{"formula": "Zr2TiHfO8", "sg": "C222, No. 21", "xc": "PBE+U", "enthalpy of mixing ΔH_mix from the I-4m2 end members HfZrO4 and TiZrO4 [meV atom⁻¹]": 3.186}